{"compound": "LaYBrCl2", "space_group": "C2/m, monoclinic", "method": "r²SCAN", "net magnetic moment [μB/atom]": 0.00}
{"compound": "Ag3Ni2F7", "space_group": "P-1", "method": "r²SCAN+U", "net magnetic moment [μB/atom]": 0.00}
{"compound": "PtTeS", "space_group": "P63/mmc", "method": "r²SCAN+rVV10", "net magnetic moment [μB/atom]": 0.00}
{"compound": "La2Ni3Ir", "space_group": "R-3m, rhombohedral", "method": "r²SCAN", "net magnetic moment [μB/atom]": 0.00}
{"compound": "FeF2", "space_group": "C2/m", "expt.": "FeF2 (amorphous): saturation moment per atom = 1.3 μB (film, approximate; saturated at high field, below 21 K, magnetization)", "method": "r²SCAN+U", "remark": "the magnetic order is undecided", "net magnetic moment [μB/atom]": 1.33}
{"compound": "(SCl3)(PCl6)", "space_group": "P3, trigonal", "method": "r²SCAN+D4", "net magnetic moment [μB/atom]": 0.00}
{"compound": "RbLi6NbO6", "space_group": "R-3m, rhombohedral", "method": "r²SCAN", "net magnetic moment [μB/atom]": 0.00}
{"compound": "Sr3AsCl3", "space_group": "Pm-3m, cubic", "method": "GGA-PBE", "net magnetic moment [μB/atom]": 0.00}
{"compound": "KNi2F7", "space_group": "Imma", "method": "r²SCAN+U", "net magnetic moment [μB/atom]": 0.20}
{"compound": "Li2HgO2", "space_group": "I4/mmm, tetragonal", "method": "HSE", "net magnetic moment [μB/atom]": 0.00}
{"compound": "monoclinic double perovskite La2MgHfO6", "method": "r²SCAN", "net magnetic moment [μB/atom]": 0.00}
{"compound": "RbFe(SO4)2", "space_group": "P-3, trigonal", "method": "r²SCAN", "net magnetic moment [μB/atom]": 0.00}
{"compound": "YThFe4", "space_group": "F-43m, cubic", "method": "r²SCAN", "net magnetic moment [μB/atom]": 1.24}
{"compound": "antiperovskite Sc3AlC", "space_group": "Pm-3m", "method": "r²SCAN", "net magnetic moment [μB/atom]": 0.00}
{"compound": "LaFeB", "space_group": "P4/nmm, tetragonal", "method": "r²SCAN+rVV10", "net magnetic moment [μB/atom]": 0.00}
{"compound": "TlI", "space_group": "I4/m", "method": "r²SCAN", "net magnetic moment [μB/atom]": 0.00}
{"compound": "Li5Ti3O8", "space_group": "P2/m", "method": "r²SCAN+U", "net magnetic moment [μB/atom]": 0.00}
{"compound": "NiCrO(AsO4)", "space_group": "C2/c", "method": "r²SCAN+U", "net magnetic moment [μB/atom]": 0.12}
{"compound": "CsTlWO4", "space_group": "P-3m1, trigonal", "method": "HSE", "net magnetic moment [μB/atom]": 0.00}
{"compound": "CoInCl3", "space_group": "Pnma, orthorhombic", "method": "r²SCAN+U", "net magnetic moment [μB/atom]": 0.00}
{"compound": "Mg3(BO3)F3", "space_group": "P6_3/m, hexagonal", "method": "GGA-PBE", "net magnetic moment [μB/atom]": 0.00}
{"compound": "sodium hexachlorotitanate (Na2TiCl6)", "space_group": "R-3, rhombohedral", "method": "r²SCAN+rVV10", "net magnetic moment [μB/atom]": 0.00}
{"compound": "Sr2PbSbO6", "space_group": "P21/c", "method": "r²SCAN", "net magnetic moment [μB/atom]": 0.00}
{"compound": "KAlTe2", "space_group": "I4/mcm, tetragonal", "method": "HSEsol", "net magnetic moment [μB/atom]": 0.00}
{"compound": "alpha-CrF4", "space_group": "P42/mnm", "method": "r²SCAN+U", "net magnetic moment [μB/atom]": 0.00}
{"compound": "Rb2TlSb", "space_group": "Fm-3m, cubic", "method": "r²SCAN+rVV10", "net magnetic moment [μB/atom]": 0.00}
{"compound": "TaCo2B", "space_group": "P21/c", "method": "r²SCAN", "net magnetic moment [μB/atom]": 0.00}
{"compound": "AgCu2VSe4", "space_group": "P-42m", "method": "r²SCAN+rVV10", "net magnetic moment [μB/atom]": 0.00}
{"compound": "Sc2NiSn6", "space_group": "Cmmm, orthorhombic", "method": "r²SCAN", "net magnetic moment [μB/atom]": 0.00}
{"compound": "cubic perovskite potassium magnesium fluoride", "space_group": "Pm-3m, cubic", "method": "GGA-PBE", "net magnetic moment [μB/atom]": 0.00}
{"compound": "SrOsO4(OH)2", "space_group": "P1, triclinic", "method": "r²SCAN", "net magnetic moment [μB/atom]": 0.00}
{"compound": "tellurium dioxide (TeO2)", "space_group": "Ama2, orthorhombic", "method": "r²SCAN+rVV10", "net magnetic moment [μB/atom]": 0.00}